clean Al(111) surface, band of the Al-Cl stretch of Cl bonded to Al (one mode per cell) at the reacting site after the step HfCl4 → HfCl3* + Cl*, A_cell = 1.1 nm²
functional: rev-vdW-DF2
remark: the product may have lower forms
avg. bond length (stretching bonds): 2.178 Å

a-InGaZnO4 at a low density of 4.75 g/cm³, O atom (bonded to 2 In and 1 Ga at 1.84 to 2.14 Å), quenched structure 7, no defects
functional: HSE06 on r2SCAN geometries
remark: such values missed their lab check; a learned potential made the glass
¹⁷O quadrupole coupling constant (C_Q): 5.21 MHz

gas-phase reaction MgCp(NEt2) → MgCp + NEt2
functional: ωB97M-V//PBE0-D3(BJ)
remark: not checked against measurements
bond-breaking enthalpy at 298 K: 301.9 kJ/mol
ΔGr at 298 K and 1 bar: 254 kJ/mol
ΔGr at 500 K and 1 bar: 219 kJ/mol
ΔGr at 700 K and 1 bar: 184 kJ/mol

bare RuAl(110), etch step SF6(g) → F (on 1 Al) + SF5 (on 2 Ru), where the SF5 is held only through its F, with no bond from its S to the surface (SF6 breaking its S-F bond), 1.00 nm² cell
functional: r2SCAN+rVV10
remark: not checked against measurements; r2SCAN+rVV10's magnetism here may be an artefact
energy barrier from the adsorbed state: 0.31 eV
transition-state energy relative to the separated reactants: 0.03 eV
activation energy of the reverse reaction: 3.01 eV
overall activation energy, taken as the largest climb from any state to a later one: 0.31 eV

gas-phase reaction [InH2(vinyl)]2 → 2 InH2(vinyl)
functional: a collision-limit estimate on PBE0-D3(BJ)
remark: not checked against measurements
log10(k∞,max/s⁻¹) at 200 °C: 9.1
log10(k∞,max/s⁻¹) at 300 °C: 10.9
log10(k∞,max/s⁻¹) at 400 °C: 12.1

gaseous GaF2
functional: PBE0-D3(BJ)
μ: 2.44 D
energy of the highest-lying occupied molecular orbital: -7.85 eV
calculated E_LUMO − E_HOMO: 3.43 eV
ZPVE: 8.9 kJ/mol
S°(298 K): 279 J/(mol K)
harmonic wavenumber of the strongest infrared band: 678 1/cm

surface reaction CH3CCH2* → CH3CCH* + H* on the Al-terminated γ-TiAl(110) surface
functional: rev-vdW-DF2
remark: this method missed its lab check
activation barrier relative to the adsorbed reactant: 0.29 eV

CH3CH2CH2CH3(ads) on NiAl(110) with Al/Ni termination
functional: detailed balance with unit sticking on r2SCAN+rVV10//rev-vdW-DF2
remark: the same calculation in rev-vdW-DF2 missed its lab check on binding energies
log10(k_des/s⁻¹) at 200 °C: 11.9
log10(k_des/s⁻¹) at 300 °C: 12.5
log10(k_des/s⁻¹) at 400 °C: 12.8

non-crystalline In-Zn oxide of metal composition In:Zn = 1:3, Zn atom (bonded to 4 O; 3.20 Å from the defect) at interstitial H (charge +1; as a hydroxyl; nearest metals Zn at 2.5 Å, In at 2.6 Å, Zn at 2.6 Å, Zn at 2.6 Å and Zn at 2.6 Å)
functional: r2SCAN
remark: not checked against measurements; a learned potential made the glass; without the cell's charged background, about 0.2 eV higher per unit of positive charge; with the core hole its sign may differ
initial-state Zn 1s core-level binding energy shift relative to the Zn average in the defect-free film: 0.08 eV
Zn 1s binding energy shift in the initial-state approximation, relative to the same atom without the defect: 0.04 eV

amorphous SiO2 with 4.1 OH/nm², reaction O-H* + Hf(NEtMe)4 → O-Hf(NEtMe)3* + HNEtMe (Hf(NEtMe)4 = tetrakis(ethylmethylamido)hafnium) at a full inhibitor layer of trimethoxy(propyl)silane (bound by Si(nPr)(OMe)3 + H* → SiC5H13O2* + CH4O; 2.8 per nm²), less one molecule per cell,, 1.45 nm² supercell, gas pressure 10 Pa
functional: transition-state theory on optB88-vdW//r2SCAN+rVV10
remark: not checked against measurements; from a constrained structure, not a true saddle; one patch of a glass that a learned potential made; the slab has a lower form; with estimated vibrations
log10 of the backward rate constant (s⁻¹) at 250 °C: 7.0
log10 of the probability of reaction per gas-surface collision at 250 °C: -0.1

removal of CO from gaseous AlF3(CO) to leave AlF3
functional: B2GP-PLYP-D3(BJ)//ωB97X-D3(BJ)
remark: not checked against measurements
bond strength (BDE, 0 K): 0.61 eV

Rh (Fm-3m, cubic), compressive loading in the [111] direction, uniaxial stress state
functional: RPBE
remark: past the first instability in r2SCAN
true compressive stress at 18% compression: 48.1 GPa

a-In–Ga–Zn–O with cation ratio In:Ga:Zn = 1:2:1, O atom (bonded to 1 In, 1 Ga and 1 Zn at 1.85 to 2.15 Å), quenched structure 1, no defects
functional: LAK on r2SCAN geometries
remark: such values missed their lab check; a learned potential made the glass
¹⁷O quadrupole coupling constant (C_Q): 5.43 MHz

the gas-phase reaction SbH2(NHMe) → SbH3 + HN=CH2
functional: transition-state theory on r2SCAN-D4//PBE0-D3(BJ)
remark: not checked against measurements
log10(k∞/s⁻¹) at 200 °C: -18.7
log10(k∞/s⁻¹) at 300 °C: -13.1
log10(k∞/s⁻¹) at 400 °C: -9.2

bare Cu(111) vs. a-SiO2 (4.1 OH/nm²), initial uptake of (cyclopentadienyl)tris(dimethylamido)hafnium after the inhibitor trimethoxy(propyl)silane (100 Pa; a layer with a one-molecule gap in each cell wherever it stays), precursor pressure of 10 Pa
functional: transition-state theory on optB88-vdW//r2SCAN+rVV10 (no better than guessing on published processes)
remark: r2SCAN+rVV10 missed its lab check on sticking probabilities; first steps on ideal surfaces, not a film's selectivity; one patch of a glass that a learned potential made; the slab has a lower form; this approach missed its lab check on selectivity; uptake on Cu(111) may be too high
base-10 logarithm of the uptake rate on Cu(111) relative to SiO2 at 150 °C: -0.1
base-10 logarithm of the uptake rate on Cu(111) relative to SiO2 at 250 °C: 8.7
base-10 logarithm of the uptake rate on Cu(111) relative to SiO2 at 350 °C: 7.8

a single Co adatom on one layer of pseudomorphic W on Ru(0001)
functional: r2SCAN+rVV10
remark: not checked against measurements; functionals disagree on its spin; the added element's arrangement is assumed
ΔE_hop, easy direction: 0.114 eV

Si(001) surface with a 2×1 surface unit cell and H termination, reaction Si3H8(g) + H* → Si2H5* + SiH4(g) (exchange with a surface group; the molecule's Si atom gives one of its own H atoms to the leaving group, and takes the surface's) at a surface Si atom, lateral cell area of 2.36 nm²
functional: transition-state theory on rev-vdW-DF2//r2SCAN+rVV10
remark: not checked against measurements
log10[k(800 °C)/s⁻¹], starting from the adsorbed state: 5.6
log10[k(1000 °C)/s⁻¹], starting from the adsorbed state: 6.7

adsorbate-free monoclinic HfO2(-111), reaction HfCp(NMe2)3 → Hf(C5H5)(NMe2)2* + NMe2* (dissociative adsorption), lateral cell area of 1.31 nm²
functional: HSE06-D3(BJ)//r2SCAN+rVV10
remark: r2SCAN+rVV10 missed its lab check on barriers; a higher saddle may lie on the way; a more strongly bound state lies off this path; the saddle covers only a later part of the step; the saddle may be that of another motion
energy barrier measured from the adsorbed state: 0.73 eV
overall reaction barrier, maximum energy rise from any state to a subsequent state: 0.73 eV

Pd2Si (P-62m), interstitial H, under 1 bar of H2, if no compound forms
functional: RPBE on rescaled r2SCAN geometries
remark: not checked against measurements
log₁₀ solubility of H (H/host atomic ratio) at 100 °C: -13.4
log₁₀ solubility of H (H/host atomic ratio) at 400 °C: -8.7
log₁₀ solubility of H (H/host atomic ratio) at 800 °C: -6.5

amorphous Al2O3 with 7.2 OH/nm², reaction OH* + triazole → C2H2N3* + H2O (triazole = 1,2,4-triazole), 1.11 nm² supercell, gas pressure 10 Pa
functional: transition-state theory on ωB97M-V//r2SCAN+rVV10
remark: not checked against measurements; one patch of a glass that a learned potential made; other bonds change too; the slab has a lower form
Arrhenius desorption energy E_des of the gaseous product, T = 250 °C: 0.58 eV
250 °C desorption rate constant of the gaseous product, as log10(k/s⁻¹): 11.2

β-Si3N4 (P63/m), interstitial C, net spin 1 μB at charge +1 and 2 μB at charge 0, in a metastable form at charge +1
functional: HSE06
ΔQ (+1/0): 8.62 amu^½ Å
largest atom displacement on changing charge state, +1/0: 2.02 Å

gas-phase dissociative electron attachment e⁻ + TiF(NMe2) → Ti(NMe2) + F⁻
functional: r2SCAN-D4//ωB97X-D3(BJ)
remark: not checked against measurements; a ground state's spin is unsure
thermodynamic energy threshold E_thr at 0 K: 3.29 eV

amorphous Ga-Zn oxide (Ga:Zn = 5:1), O atom (bonded to 2 Ga and 1 Zn at 1.81 to 1.94 Å) (the lower in coupling of 2 such), defect-free, quenched sample 1
functional: LAK on r2SCAN geometries
remark: such values missed their lab check; a learned potential made the glass
¹⁷O quadrupole coupling constant (C_Q): -4.52 MHz

cuprite Cu2O, substitutional Be impurity at the Cu site (BeCu)
functional: r2SCAN with HSE06 band edges
remark: this method missed its lab check
max. stable charge state q: 1 e
lowest stable net charge: -1 e